First-principles data

When the second intermediate in the aqueous cleavage of the Ge-O bond of Ge(GeH3)(OH)2-OGeH3 (a cluster model of germanium's native oxide) by H2O2 (keeping its O-O bond) (3 further explicit waters, etchant at 1 mol/L, associative path; at this point: adduct) is calculated with ωB97M-V/SMD//B3LYP-D4, the Wiberg bond order (WBO) of the germanium–oxygen bond to the leaving group is 0.32, the intrinsic atomic orbital (IAO) charge on the Ge center is 1.32 e and the intrinsic atomic orbital (IAO) charge of the departing oxygen is -0.80 e. We ran r2SCAN+rVV10 on cation–anion codoped Pca2₁ HfO2 (Y on 6.25% of cation sites, H on 3.12% of anion sites) (cell relaxed to zero stress, single Hf30Y2O62H2 SQS, lowest-energy polarization inversion path found with no imposed uniformity, 32 f.u.) and found that its transition-state volume per cation is 33.13 Å³ and its theoretical VBM–CBM gap (at the transition state) is 4.80 eV. When antipolar orthorhombic (Pbca) HfO2 with Ba on 6.25% of the cation sites and compensating vacancies on 3.12% of the O sites (clamped to the polar phase's (111) plane at -2% biaxial strain, in its own lowest orientation, one quasi-random Hf30Ba2O62 cell) is calculated with GGA-PBEsol (remark: not checked against measurements), the relative energy (polar Pca2_1 film = 0) is -36.1 meV per formula unit. When Al substituting for Ti at the (131) twin boundary in C54 TiSi2 (1.37 solute atoms per nm², with a the shortest axis and c the longest) is calculated with GGA-PBEsol (remark: not checked against measurements), the lowest segregation energy relative to the same kind of site in bulk TiSi2 (negative if bound) is -0.61 eV. We ran r2SCAN-D4/SMD//B3LYP-D4 on aqueous-phase rupture of the Si–O linkage in Si(OH)3-OGe(OH)3, a cluster mimicking the oxide on SiGe, by the H2PO4⁻ anion (associative pathway, 3 additional explicit waters, etchant concentration 1 mol/L) (remark: this method missed its lab check) and found that its Gibbs free energy barrier at 25 °C (largest rise from the reactants or any preceding minimum) is 57.0 kJ/mol and its log₁₀(k_TST/s⁻¹) per bond (25 °C, [etchant] = 1 M) is 2.8. When an O atom (in C2H5O; bonded to C, and to 3 Ti of the surface) of reacted EtOH (split into C2H5O (on Ti) and H (on Ti)) on bare Ti(0001) (coverage 0.84 per nm²) is calculated with r2SCAN on r2SCAN+rVV10 geometries (remark: other products may be lower), the net Bader charge of the oxygen atom in the ground state is -1.28 e, the q_Bader(O) with the core hole (hole charge included) is -0.80 e and the change in adsorbate Bader electron population from the ground state to the core-hole state (overestimates electron transfer) is 0.41. When an O atom (of a hydroxyl; neighbours Ga at 1.97 Å (which has 5 O), In at 2.13 Å (4 O), In at 2.60 Å (6 O); H at 0.988 Å; 0.99 Å from the defect) at interstitial H (charge +1; as a hydroxyl; nearest metals Ga at 2.5 Å, In at 2.6 Å, In at 2.9 Å, In at 3.0 Å and In at 3.1 Å) in amorphous In-Ga-O with In:Ga = 3:1 (1 eV broadening applied, energy calibrant: measured ZnO peak) is calculated with r2SCAN with a full core hole (remark: not checked against measurements; a learned potential made the glass), the oxygen K-edge photoabsorption cross section at peak 1 of 3 is 0.84 Mb, the cross section at the 2nd of 3 maxima in the O K-edge NEXAFS is 1.36 Mb and the oxygen K-edge X-ray absorption cross section at peak 3 of 3 is 0.84 Mb. We ran LAK on r2SCAN geometries on an O atom (bonded to 4 In at 2.14 to 2.21 Å) in In2O3 (amorphous) (quenched sample no. 7, free of defects) (remark: such values missed their lab check; a learned potential made the glass) and found that its oxygen-17 quadrupolar coupling C_Q is 1.40 MHz. We ran rev-vdW-DF2 on the band of the O-H stretch of weakly hydrogen-bonded OH bonded to Si (one mode per cell) at the reacting site after the step O-SiMe3* + Sn(NMe2)4 → O-Sn(NMe2)3* + SiMe3(NMe2) (earlier: SiMe3(NMe2) binds at O-H and loses NMe2 as HNMe2) on α-cristobalite SiO2(101) with 4.9 single silanols per nm² (1.6 nm² cell) (remark: such values missed their lab check in r2SCAN+rVV10; the product may have lower forms) and found that its harm. freq. is 3541 1/cm. We ran r2SCAN on HSE06 geometries on Sn_Hf–Y_Hf in m-HfO2 (charge 0, spin 1/2, about C1 symmetry, nucleus: Hf with 7 O at 2.03 to 2.20 Å, 2.2 Å from the atom with the most spin) (remark: the isotropic part lacks core polarization) and found that its A_iso(¹⁷⁷Hf) is -10.4 MHz and its dipolar ¹⁷⁷Hf hyperfine coupling constant T (A∥ = a_iso + 2T) is -0.50 MHz. We ran r2SCAN on r2SCAN+rVV10 geometries on a C atom (in C5H5Ni; bonded to H, 2 C and Ni; one of 5 alike) of reacted NiCp2 (split into C5H5Ni (on N) and C5H5 (on Ti)) on clean TiN(100) (adsorbate coverage of 0.86 per nm²) (remark: other products may be lower) and found that its net Bader charge of the carbon atom in the ground state is -0.13 e, its q_Bader(C) with the core hole (hole charge included) is -1.24 e, its change in adsorbate Bader electron population from the ground state to the core-hole state (overestimates electron transfer) is 0.65 and its highest minus lowest initial-state C 1s core-level shift (CLS) among like atoms is 0.27 eV. When a C atom (bonded to 3 H and Si; one of 2 alike) of intact adsorbed SiMe2Cl2 on Ir(111), with a quarter layer of O in fcc hollows (2×2) (coverage 0.98 per nm²) is calculated with PBEsol ΔSCF on r2SCAN+rVV10 geometries (remark: its lab check passed, but had no case like this; at best metastable, as a reacted form is lower), the C 1s core-level binding energy (CLBE, Fermi-level reference, aligned to one measured peak) is 284.07 eV. When (0001)-oriented wurtzite Zn0.67Mg0.33O between shorted (111)-oriented palladium electrodes (8 cation planes thick, ordered alloy with zigzag chains of the minority cation, fcc Pd strained to the film, abrupt single-domain model, at the interface the polarization points toward) is calculated with r2SCAN+rVV10 (remark: not checked against measurements), the N_contacts/A for Mg(film)–Pd(electrode) is 3.7 per nm², the smallest interatomic separation between film-side Mg and electrode-side Pd is 2.60 Å, the mean contact distance between the film's magnesium and the electrode's palladium atoms is 2.60 Å, the N_contacts/A for Zn(film)–Pd(electrode) is 22.0 per nm², the smallest interatomic separation between film-side Zn and electrode-side Pd is 2.69 Å and the mean contact distance between the film's zinc and the electrode's palladium atoms is 2.71 Å. When a Ga atom (neighbours O at 1.87, 1.87 and 1.88 Å; H at 1.58 Å; nearest metal Ga at 3.04 Å; 1.58 Å from the defect) at an O vacancy holding one H (charge +1; as H on metal; the missing O was bonded to 2 Ga and 1 Zn; nearest metals Ga at 1.7 Å, Zn at 2.2 Å, Ga at 2.2 Å, Zn at 2.8 Å and Ga at 3.2 Å) in amorphous indium gallium zinc oxide with an atomic ratio of In:Ga:Zn = 2:3:1 is calculated with r2SCAN ΔSCF (remark: not checked against measurements; a learned potential made the glass; includes a lasting rearrangement of the glass; without the cell's charged background, about 0.2 eV higher per unit of positive charge), the Ga 2p core-level binding energy shift relative to the Ga average in the defect-free film is 0.20 eV. We ran harmonic transition-state theory on rev-vdW-DF2 on the bond scission of adsorbed AlCl3 that gives AlCl2* and Cl* on nickel (111) (remark: this method missed its lab check on barriers; it probably has a faster way to split; DFT didn't follow the whole path) and found that its log10(k_f/s⁻¹) at 200 °C is 12.1, its log10(k_f/s⁻¹) at 300 °C is 12.2, its log10(k_f/s⁻¹) at 400 °C is 12.2, its 300 °C reverse rate constant per site at unit coverages, log10(k/s⁻¹) is 10.0 and its log10 of the reactive sticking probability at 300 °C is 0.0. We ran r2SCAN+rVV10 on layered hexagonal phase of GaN containing zinc at 16.7% and titanium at 16.7% of the cation sites, constrained to stay flat (on a wurtzite-phase (0001) template at +2% epitaxial strain, single quasirandom Ga32Zn8Ti8N48 supercell) (remark: not checked against measurements) and found that its a-axis length is 3.274 Å and its unit-cell edge c is 4.753 Å.